Simulation summary

| Compound | Symmetry | System | Theory | Calculated smallest direct gap [eV] |
|---|---|---|---|---|
| Ga$_{3}$GeCN$_{3}$ | Pm, No. 6 | on the lattice of Ga3SiCN3 | hybrid DFT (HSE06) | 3.539 |